{"compound": "tetragonal Co4Pt5Zn", "space_group": "P4/mmm", "system": "Fe_Pt defect (site 1 of 3), 5% Fe", "method": "r2SCAN meta-GGA", "density of states within about 0.4 eV of the Fermi energy [states/eV per atom]": 0.737, "electron spin polarization in an energy window around E_F [%]": -61.30, "largest local spin magnetic moment μ_spin [Bohr magnetons]": 3.052}
{"compound": "orthorhombic GaAlSb2", "space_group": "Pca21", "system": "Sn_Ga defect, 1 in 8", "method": "HSE06 hybrid DFT", "calculated HOMO-LUMO energy gap ΔE_HL [eV]": 0.000}
{"compound": "trigonal MgCu8In3", "space_group": "P3m1", "method": "HISS", "density of states within about 0.4 eV of the Fermi energy [states/eV per atom]": 0.187}
{"compound": "tetragonal BaCu2Sb2", "space_group": "P4/nmm", "system": "(100)-oriented surface, 9.3 Å film", "method": "PET-MAD-S 1.6 (machine-learned potential)", "specific surface energy [J/m²]": 0.66}